Compound  Symmetry  Case  Functional  Result
trigonal Al3Ga3As5Sb  P3m1  +2% biaxial strain parallel to (0001), zero out-of-plane strain  PBEsol  average nearest-neighbour interatomic distance 2.486 Å; shortest bond length from Al to its first coordination sphere 2.475 Å; longest Al–X distance (X = first-shell neighbor) 2.516 Å
Ta3Zr2NbN3  Cm  +1.5% biaxial strain in the (001) plane, other dimensions held  r2SCAN  average nearest-neighbour interatomic distance 2.194 Å; shortest bond length from Nb to its first coordination sphere 2.226 Å; longest Nb–X distance (X = first-shell neighbor) 2.232 Å
monoclinic Ga3Sc2YN6  Cm  using the YSc2In3N6 cell parameters  PBEsol  average nearest-neighbour interatomic distance 2.075 Å; average distance from the Ga site to its 6 nearest neighbors 2.321 Å
B20 nickel monosilicide  P213  +2% biaxial strain parallel to (001), zero out-of-plane strain  PBE  average nearest-neighbour interatomic distance 2.397 Å; shortest bond length from Si to its first coordination sphere 2.397 Å; longest Si–X distance (X = first-shell neighbor) 2.502 Å
La2ScTiO6  P4/mmm  on the lattice of La2ScAlO6  PBE  average nearest-neighbour interatomic distance 2.119 Å; average distance from the Ti site to its 6 nearest neighbors 1.957 Å
TaSi3C4  P3m1  +1.6% uniaxial strain along [0001], other dimensions held  PBE  average nearest-neighbour interatomic distance 1.938 Å; shortest bond length from Ta to its first coordination sphere 2.055 Å; longest Ta–X distance (X = first-shell neighbor) 2.202 Å
In2Ga2SSe3  -  sheet, +2.4% biaxial strain in its plane  r2SCAN  average nearest-neighbour interatomic distance 2.541 Å; thickness between the outermost atoms 5.023 Å; shortest bond length from Ga to its first coordination sphere 2.526 Å; longest Ga–X distance (X = first-shell neighbor) 2.627 Å
Cu3Sn  P-6m2  on the lattice of Au3Sn  LDA  average nearest-neighbour interatomic distance 2.637 Å; average distance from the Cu site to its 12 nearest neighbors 2.906 Å
In4Te2SeS  P3m1  -  PBE+D3(BJ)  average nearest-neighbour interatomic distance 2.724 Å; lattice parameter a 4.160 Å; unit-cell edge length c 16.78 Å; average distance from the In site to its 4 nearest neighbors 2.749 Å
rhombohedral Cr2LaBO6  R32  [1-100], [0001] shear strain component = +2.25%  PBE  average nearest-neighbour interatomic distance 1.744 Å; shortest bond length from B to its first coordination sphere 1.443 Å; longest B–X distance (X = first-shell neighbor) 1.448 Å
WReS4  -  sheet  PBE  average nearest-neighbour interatomic distance 2.401 Å; thickness between the outermost atoms 3.265 Å; lattice parameter a 3.160 Å; unit cell dimension b 5.551 Å; average distance from the Re site to its 6 nearest neighbors 2.409 Å
hexagonal ReSSe  P63mc  using the WSSe cell parameters  PBE+D3(BJ)  average nearest-neighbour interatomic distance 2.440 Å; average distance from the Re site to its 6 nearest neighbors 2.472 Å
hexagonal boron arsenide  P63/mmc  +1% biaxial strain parallel to (0001), zero out-of-plane strain  r2SCAN+rVV10  average nearest-neighbour interatomic distance 1.964 Å; shortest bond length from B to its first coordination sphere 1.964 Å; longest B–X distance (X = first-shell neighbor) 1.964 Å
trigonal SnZrNbO6  P3m1  using the NbZrTiO6 cell parameters  PBE  average nearest-neighbour interatomic distance 2.116 Å; average distance from the Sn site to its 8 nearest neighbors 2.201 Å
tetragonal In5P3As2  I-4m2  ε = +1% along [100], all other strain components zero  PBE  average nearest-neighbour interatomic distance 2.615 Å; shortest bond length from P to its first coordination sphere 2.600 Å; longest P–X distance (X = first-shell neighbor) 2.610 Å
Pt4GeV  P-6m2  +2.4% biaxial strain in the (0001) plane, other dimensions held  r2SCAN  average nearest-neighbour interatomic distance 2.614 Å; shortest bond length from V to its first coordination sphere 2.574 Å; longest V–X distance (X = first-shell neighbor) 2.905 Å
tetragonal Zn2GaNi  P4/mmm  +1.5% biaxial strain parallel to (001), zero out-of-plane strain  PBE  average nearest-neighbour interatomic distance 2.597 Å; shortest bond length from Ni to its first coordination sphere 2.536 Å; longest Ni–X distance (X = first-shell neighbor) 2.782 Å
monoclinic BiInOF5  C2/m  using the InSbOF5 cell parameters  PBEsol  average nearest-neighbour interatomic distance 2.143 Å; average distance from the Bi site to its 6 nearest neighbors 2.189 Å
rhombohedral ZnCd7S4Te4  R3m  ε = +3% along [0001], all other strain components zero  PBEsol  average nearest-neighbour interatomic distance 2.616 Å; shortest bond length from Zn to its first coordination sphere 2.338 Å; longest Zn–X distance (X = first-shell neighbor) 2.562 Å
hexagonal cobalt(II) selenide  P63/mmc  ε = -3.6% along [0001], all other strain components zero  PBEsol  average nearest-neighbour interatomic distance 2.390 Å; shortest bond length from Co to its first coordination sphere 2.390 Å; longest Co–X distance (X = first-shell neighbor) 2.460 Å
WMo3O12  Pm  +2% uniaxial strain along [100], other dimensions held  rVV10  average nearest-neighbour interatomic distance 1.783 Å; shortest bond length from O to its first coordination sphere 1.689 Å; longest O–X distance (X = first-shell neighbor) 1.971 Å
trigonal AlIn5Pt3  P3m1  ε = -1.5% along [0001], all other strain components zero  PBEsol  average nearest-neighbour interatomic distance 2.678 Å; shortest bond length from Al to its first coordination sphere 2.604 Å; longest Al–X distance (X = first-shell neighbor) 2.683 Å
monoclinic Ti2HfO6  C2  [010], [100] shear strain component = +3%  PBEsol  average nearest-neighbour interatomic distance 1.821 Å; shortest bond length from O to its first coordination sphere 1.802 Å; longest O–X distance (X = first-shell neighbor) 1.949 Å
monoclinic CrMoGe2S2  P2/m  +3% biaxial strain parallel to (001), zero out-of-plane strain  PBEsol  average nearest-neighbour interatomic distance 2.399 Å; shortest bond length from S to its first coordination sphere 2.257 Å; longest S–X distance (X = first-shell neighbor) 2.357 Å
orthorhombic AlGaP2  Pmc21  [010], [001] shear strain component = +3.38%  PBE  average nearest-neighbour interatomic distance 2.375 Å; shortest bond length from Ga to its first coordination sphere 2.374 Å; longest Ga–X distance (X = first-shell neighbor) 2.395 Å
Pd4Ni4Ge3Si5  Pm  on the lattice of Co4Ni4Ge3Si5  PBEsol  average nearest-neighbour interatomic distance 2.268 Å; mean distance between the Pd site and its first-shell neighbors 2.452 Å
phenacite-type germanium(IV) nitride  -  ε = +2.4% along [0001], all other strain components zero  PBE  average nearest-neighbour interatomic distance 1.862 Å; shortest bond length from Ge to its first coordination sphere 1.857 Å; longest Ge–X distance (X = first-shell neighbor) 1.878 Å
MoWS4  -  2D form  PBEsol  average nearest-neighbour interatomic distance 2.402 Å; thickness between the outermost atoms 3.462 Å; lattice parameter a 3.144 Å; unit cell dimension b 5.658 Å; average distance from the S site to its 3 nearest neighbors 2.427 Å
HfN  P63/mmc  +1.6% uniaxial strain along [0001], other dimensions held  PBE  average nearest-neighbour interatomic distance 2.284 Å; shortest bond length from Hf to its first coordination sphere 2.284 Å; longest Hf–X distance (X = first-shell neighbor) 2.284 Å
Cu3AsS4  P-43m  on the lattice of Cu3TaS4  r2SCAN  average nearest-neighbour interatomic distance 2.267 Å; average distance from the As site to its 4 nearest neighbors 2.228 Å
NbWMo2S8  Pmm2  +2.4% uniaxial strain along [100], other dimensions held  rev-vdW-DF2  average nearest-neighbour interatomic distance 2.422 Å; shortest bond length from Nb to its first coordination sphere 2.455 Å; longest Nb–X distance (X = first-shell neighbor) 2.456 Å
cubic SnNi4Lu  F-43m  +1.5% biaxial strain parallel to (001), zero out-of-plane strain  PBE  average nearest-neighbour interatomic distance 2.631 Å; shortest bond length from Ni to its first coordination sphere 2.490 Å; longest Ni–X distance (X = first-shell neighbor) 2.516 Å